Formula  Symmetry  Case  Theory  Remark  Result
BaAu2SnS4  C2221  Bi substituting for Sn, 1 in 4  optB86b-vdW  doubtful: it includes the strain energy of another functional's geometry  substitution energy E_sub 1.17 eV
AsNbPTa  Cm  -  r2SCAN meta-GGA  -  near-Fermi-level density of states (DOS, window half-width ≈ 0.4 eV) 0.200 states/eV per atom; alloy formation enthalpy from the Cm parent compounds Nb₂AsP and Ta₂AsP -1.085 meV per atom
(10-10)-oriented As₂Ga₃Sb surface  P31m  6.2 Å thick  r2SCAN meta-GGA  -  E_vac − E_VBM 5.42 eV
CoRhF6  R-3  (11-20) surface, 5.0 Å film  PBEsol+SOC  -  near-Fermi-level density of states (DOS, window half-width ≈ 0.2 eV) 0.685 states/eV per atom; maximum site-projected spin moment 2.857 μB; maximum magnitude of the site-projected orbital moment 0.135 μB
BiIn₂Sr  Pmmn  -  PET-OMat-S (machine-learned potential)  without LO-TO splitting  highest optical phonon frequency at Γ 129 1/cm
Au₄In₄SbSn₃  P1  v_Au⁰ center (next to 5 In and 3 Sn), 36-atom host supercell  HSE06 hybrid DFT  -  near-Fermi-level density of states (DOS, window half-width ≈ 0.4 eV) 0.349 states/eV per atom
(110)-oriented NbRh₈ surface  I4/mmm  11.4 Å thick  r²SCAN+SOC  -  near-Fermi-level density of states (DOS, window half-width ≈ 0.2 eV) 1.274 states/eV per atom
La₂Pt₃Si₄V  P-4m2  Si_Pt⁰ center (5-fold site), 30 atoms per supercell, pure elements as reference  r2SCAN meta-GGA  -  E_f 1.81 eV
NbSi₂TiY₂  P-4m2  Ti_Nb⁰ center, 24-atom host supercell  r2SCAN meta-GGA  doubtful  near-Fermi-level density of states (DOS, window half-width ≈ 0.4 eV) 0.674 states/eV per atom
MoS₈WZr₂  Pm  Ta_Zr center (site 2 of 2), 1 of 8 replaced  r2SCAN meta-GGA  doubtful: it includes the strain energy of another functional's geometry  substitution energy E_sub 0.59 eV
(11-20)-oriented AlGa₃N₂P₂ surface  R3m  5.3 Å thick  r²SCAN+SOC  -  electron affinity (EA) 4.44 eV
(100)-oriented CaNiO₃ surface  I4/mcm  10.1 Å thick  DFT (PBEsol)  doubtful: the cell isn't fully relaxed  electron work function 5.99 eV